Calculated properties

compound  system  method  remark  result
non-crystalline ZnSnO3  reaction Sn-O + H2 → Sn-H + H-O of one molecule with one Sn-O bond, at one 1.96 Å bond chosen for a low-lying TS, where the attacked Sn has 5 O neighbors and the leaving O has 2 Zn and 1 Sn, at 104° and 124° to the bond  transition-state theory on r2SCAN+rVV10  not checked against measurements; a learned potential made the glass; the search is unsure in glasses with a metal; reducing the cations instead may be far more favourable; the attacked bond doesn't fully break; the energy may include a settling of the glass; a higher saddle may lie on the way; no tunnelling or back reaction  log10 of the rate per bond in s⁻¹ (in equilibrium with the gas at 1 bar, 400 °C) -1.9; log10 of the rate per bond in s⁻¹ (in equilibrium with the gas at 1 bar, 900 °C) 1.8
amorphous Al3O3N  reaction Al-N + NH3 → Al-NH2 + H-N of one molecule with one Al-N bond, at one 1.91 Å bond picked as typical, with the attacked Al bonded to 1 O and 3 N, and the leaving N to 4 Al at angles of 87°, 113° and 114° to the bond  transition-state theory on r2SCAN+rVV10  not checked against measurements; a learned potential made the glass; other bonds change too; may be several orders of magnitude too high; the search is unsure in glasses with a metal; the attacked bond doesn't fully break; no tunnelling or back reaction  log10 of the rate per bond in s⁻¹ (in equilibrium with the gas at 1 bar, 25 °C) -52.7